First-principles data

crystal; case; method; remark; bond dissociation energy D_0 [eV]
the gas-phase dissociation Si(NCO) → Si + NCO; -; ωB97M-V//ωB97X-D3(BJ); not checked against measurements; 4.71
unimolecular decomposition of IrO₂Cl₂(g) to IrO₂Cl(g) and Cl(g); -; ωB97M-V//ωB97X-D3(BJ); not checked against measurements; 1.31
V(OH)₂(g) dissociating to V(OH)(g) and OH(g); -; CCSD(T)//ωB97X-D3(BJ); not checked against measurements; 5.42
gas-phase dissociation BH3(OMe2) → BH3 + Me2O; -; B2GP-PLYP-D3(BJ)//ωB97X-D3(BJ); not checked against measurements; 0.73
the gas-phase dissociation SiCl3(NH2) → SiCl3 + NH2; -; B2GP-PLYP-D3(BJ)//ωB97X-D3(BJ); not checked against measurements; 4.62
the gas-phase dissociation AsO2H → As(O)H + O; -; B2GP-PLYP-D3(BJ)//ωB97X-D3(BJ); not checked against measurements; 3.58
unimolecular decomposition of CF₃I(g) to CF₃(g) and I(g); -; r2SCAN-D4//ωB97X-D3(BJ); not checked against measurements; 2.18
the gas-phase dissociation Co(PF3)2 → Co(PF3) + PF3; -; r2SCAN-D4//ωB97X-D3(BJ); "not checked against measurements; the double hybrid and the other functionals disagree"; 1.68
unimolecular decomposition of CCl₂Br₂(g) to CClBr₂(g) and Cl(g); -; PBE0-D3(BJ)//ωB97X-D3(BJ); not checked against measurements; 2.79
gas-phase fragmentation of Ni(OH) into atomic nickel and OH; -; PBE0-D3(BJ)//ωB97X-D3(BJ); "not checked against measurements; the double hybrid and the other functionals disagree"; 3.23
the gas-phase dissociation TeOBr2 → TeOBr + Br; -; ωB97M-V//ωB97X-D3(BJ); not checked against measurements; 1.94
the gas-phase dissociation TaH2F2 → TaH2F + F; -; B2GP-PLYP-D3(BJ)//ωB97X-D3(BJ); not checked against measurements; 6.69
unimolecular decomposition of MoOCl₃(g) to MoCl₃(g) and O(g); -; PBE0-D3(BJ)//ωB97X-D3(BJ); not checked against measurements; 5.83
gas-phase dissociation TeCl(SMe) → TeCl + SMe; -; r2SCAN-D4//ωB97X-D3(BJ); not checked against measurements; 2.21
gas-phase dissociation HfCp2(OMe) → HfCp(OMe) + Cp; -; PBE0-D3(BJ)//ωB97X-D3(BJ); not checked against measurements; 4.36
the gas-phase dissociation TaH2Cl2 → TaH2Cl + Cl; -; r2SCAN-D4//ωB97X-D3(BJ); not checked against measurements; 5.08
the gas-phase dissociation SiCl2(OH2) → SiCl(OH2) + Cl; -; B2GP-PLYP-D3(BJ)//ωB97X-D3(BJ); not checked against measurements; 4.40
the gas-phase dissociation Sn(nBu)Cl3 → Sn(nBu)Cl2 + Cl; -; ωB97M-V//ωB97X-D3(BJ); not checked against measurements; 3.80
gas-phase dissociation Ru(C6H6)(chd) → Ru(C6H6) + chd; chd: 1,3-cyclohexadiene; r2SCAN-D4//ωB97X-D3(BJ); not checked against measurements; 3.68
gas-phase dissociation FeCp(SiH3)(CO) → Fe(SiH3)(CO) + Cp; -; B2GP-PLYP-D3(BJ)//ωB97X-D3(BJ); "not checked against measurements; spin-contaminated"; 3.36
the gas-phase dissociation SiH2(SiMe3) → SiH2 + SiMe3; -; B2GP-PLYP-D3(BJ)//ωB97X-D3(BJ); not checked against measurements; 2.60
the gas-phase dissociation PbOCl2 → PbCl2 + O; -; PBE0-D3(BJ)//ωB97X-D3(BJ); not checked against measurements; 0.83
the gas-phase dissociation SiF4(thf) → SiF4 + THF; thf: tetrahydrofuran; r2SCAN-D4//ωB97X-D3(BJ); not checked against measurements; 0.27
gas-phase dissociation nPrCOOH → CH3CH2CHC(O)OH + H; parent molecule: butyric acid; r2SCAN-D4//ωB97X-D3(BJ); not checked against measurements; 3.71
unimolecular decomposition of CHFCl₂(g) to CFCl₂(g) and H(g); -; CCSD(T)//ωB97X-D3(BJ); not checked against measurements; 4.15
unimolecular decomposition of TiH₂Cl₂(g) to TiH₂Cl(g) and Cl(g); -; PBE0-D3(BJ)//ωB97X-D3(BJ); not checked against measurements; 4.31
the gas-phase dissociation MoCl4I → MoCl3I + Cl; -; ωB97M-V//ωB97X-D3(BJ); not checked against measurements; 1.73
Nb(NH₂)₅(g) dissociating to Nb(NH₂)₄(g) and NH₂(g); -; ωB97M-V//ωB97X-D3(BJ); not checked against measurements; 2.69
unimolecular decomposition of CClBr₃(g) to CBr₃(g) and Cl(g); -; PBE0-D3(BJ)//ωB97X-D3(BJ); not checked against measurements; 2.80
gas-phase dissociation W(NtBu)(NMe2) → W(NMe2) + NtBu; -; PBE0-D3(BJ)//ωB97X-D3(BJ); "not checked against measurements; a ground state's spin is unsure"; 5.40
gas-phase dissociation GeH3(OSiMe3) → GeH3 + OSiMe3; -; ωB97M-V//ωB97X-D3(BJ); not checked against measurements; 4.38
gas-phase dissociation C4F10 → n-C3F7 + CF3; parent molecule: decafluorobutane; ωB97M-V//ωB97X-D3(BJ); not checked against measurements; 3.93